First-principles data

- 4H-silicon carbide, P_Si-v_C complex, in its lowest form at each charge: DD-r²SCAN (remark: not checked against measurements) lowest eigenvalue of the elastic dipole tensor in charge state 0 (positive for lattice expansion) -19.6 eV, P_2 (q = 0), elastic dipole tensor eigenvalue with P_1 ≤ P_2 ≤ P_3 (positive for expansion) -2.4 eV, highest principal component of the elastic dipole tensor, P_max (charge state 0, positive for expansion of the host) 12.7 eV
- clean Si0.5Ge0.5(001)-2×1, strained to the lattice of Si (−2.0%), reaction PH3(g) → PH2* + H* (dissociative adsorption) at the two atoms of one dimer (bare Ge and bare Ge), 2.36 nm² cell: r²SCAN+rVV10 (remark: one random arrangement of the alloy; the adsorbed state is at another site) ZPE correction to the activation barrier, relative to the adsorbed state -0.11 eV, zero-point energy correction to the adsorption energy before reaction 0.09 eV
- In_Al near the a-Al2O3/a-InGaZnO4 interface, 0.2 Å into the amorphous InGaZnO4 from interface 1, at a site bonded to 5 O: HISS (remark: one site in one model; the same calculation in HSE06 missed its lab check) +2/0 trap level above the valence band edge of amorphous InGaZnO4 1.85 eV
- β-Si3N4(0001) with 6.0 OH and 6.0 NH per nm², carrying the product of O-H* + Ru(tmm)(CO)3 → O-Ru(CO)3(tmm·H)*, reaction Ru(CO)3(tmm·H)* + H2 → RuH(CO)3(tmm·H)* + H* (with that H on an atom that held the fragment), 1.50 nm² cell, gas at 10 Pa: transition-state theory on r²SCAN+rVV10 (remark: not checked against measurements; the slab has a lower form; with estimated vibrations) lg(A/s⁻¹) for the forward reaction of the adsorbed reactant, T = 250 °C 13.5, decadic logarithm of the rate coefficient in s⁻¹ for reaction out of the adsorbed state at 250 °C 5.6
- nitrogen substituting for oxygen in amorphous indium zinc oxide with In:Zn = 1:1, mean over sites, Fermi level at the conduction band minimum, against ½N2 and ½O2: HISS (remark: a learned potential made the glass; not checked against measurements, and a related check on crystals missed) formation energy in charge state +1 5.81 eV, formation energy in charge state -1 4.06 eV
- clean amorphous Al2O3, surface Al atom (bonded to 5 O; 0.9 Å below the surface's top heavy atom): PBEsol ΔSCF on r²SCAN+rVV10 geometries (remark: one small patch, and a learned potential made the glass) ΔBE(Al 2p3/2) vs. the substrate peak -0.17 eV
- pristine Ru(0001), bis(ethylcyclopentadienyl)ruthenium adsorbed on a full inhibitor layer of diethyl disulfide (bound by Et2S2 → 2 C2H5S*; 2.5 per nm²), 1.57 nm² cell: optB88-vdW//r²SCAN+rVV10 (remark: not checked against measurements) energy change on adsorption of the intact molecule (negative if bound) -0.73 eV
- gas-phase dissociative ionization e⁻ + HfH(NMe2)3 → HfH(NMe2)2 + NMe2⁺ + 2 e⁻: ωB97M-V//ωB97X-D3(BJ) (remark: not checked against measurements; a ground state's spin is unsure; the ion is taken intact, though it has a lower isomer) thermochemical threshold at 0 K 13.14 eV
- Sn_3 on the (101) surface of α-cristobalite SiO2 bearing 4.9 F atoms per nm², unreacted with the surface: rev-vdW-DF2 (remark: the same calculation in r2SCAN+rVV10 missed its lab check) energy of the heaped or upright form less the flat-lying form 0.03 eV
- vacuum-separated ZrO2 (101) slab containing 4 cation planes and constructed from the non-centrosymmetric orthorhombic structure (space group Pca2_1), polar axis c, with 1 × (F⁻ added on the positive face and O replaced by F on the negative face) per 37 Å² cell: PBEsol on r²SCAN+rVV10 geometries (remark: not checked against measurements) E_surf (mean of both faces, relative to the crystal and free HF and H2O at 0 K) 0.9 J/m2, energy with respect to the bulk monoclinic (P21/c) phase and isolated HF and H2O molecules at 0 K 593.6 meV per cation, bulk energy of the parent phase with respect to monoclinic P21/c bulk 52.3 meV per cation, energy of reaction of HF with the clean slab to give surface charges and H2O, per charge pair (negative if downhill) -3.164 eV, E_vac(P+ face) − E_vac(P− face) -0.65 eV
- Ge(111), with one Br on each top Ge atom, etch step (*Ge)3GeBr + HBr(g) → (*Ge)2GeBr2 + *GeH (HBr breaking the Ge-Ge back bond), 1.25 nm² cell: HSE06-D3(BJ)//r²SCAN+rVV10 with a ωB97M-V cluster correction (remark: not checked against measurements) reactant adsorption energy (negative if bound) -0.20 eV, product energy relative to the separated reactants 1.84 eV
- scandium trialuminide [No. 221], L12 structure, in shear on (111) along [11-2], other stresses relaxed: PBEsol τ_true(γ = 1.4%) 1.09 GPa, τ_true(γ = 3.5%) 2.62 GPa, τ_true(γ = 7%) 4.71 GPa, τ_true(γ = 10.5%) 5.98 GPa, τ_true(γ = 12.2%) 6.21 GPa, τ_true(γ = 13.1%) 6.24 GPa
- the gas-phase dissociative electron attachment e⁻ + IF2 → IF⁻ + F: r²SCAN-D4//ωB97X-D3(BJ) (remark: not checked against measurements) thermochemical threshold at 0 K 0.05 eV
- Mo_W with an adjacent Se vacancy in freestanding single-layer 2H-WSe2: rev-vdW-DF2 (remark: not checked against measurements) formation energy when neutral (from bcc Mo, bcc W and solid Se) 2.33 eV
- perovskite-type LaScO3, (001) film at -1% biaxial strain, space group P21/m, pseudocubic axes a ≤ b, single domain at 0 K and fixed strain: r²SCAN+rVV10 with PBEsol's Born charges and ε∞ (remark: not checked against measurements) out-of-plane dielectric constant between fields of ±1 MV/cm 30.5, induced polarization along the film normal at E = 1 MV/cm 2.61 μC cm⁻², capacitive energy density at 1 MV/cm (E ⊥ film plane) 1.30 J/cm³
- periodic stack of TiO2 and HfO2 (110) layers sharing one rutile lattice, 1 and 3 cation planes in turn, stress-free, space group Pm, the ideal rutile cell's axes a ≤ b: PBEsol (remark: not checked against measurements; undoped rutile TiO2 comes out much too soft) average Ti polar off-centering along a 0.128 Å, average Ti polar off-centering along b 0.128 Å, average c-axis polar displacement of titanium atoms 0.036 Å